- 8H-carborundum, input structure: variant 2 in space group P63mc: PBEsol energy relative to the P63mc (form 1) phase 0.32 meV per atom